Simulation summary

According to PBEsol+SOC, CsK2RhO2 in I4/mmm, no. 139 (+3% biaxial strain in the (001) plane) has a magnetic moment per atom of 0.33 μ_B/atom.
According to DFT (r2SCAN), UCo5Si3 in P4/mmm, no. 123 (+0.75% biaxial strain in the (001) plane) (remark: doubtful: the cell isn't fully relaxed) has a magnetic moment per atom of 0.46 μ_B/atom.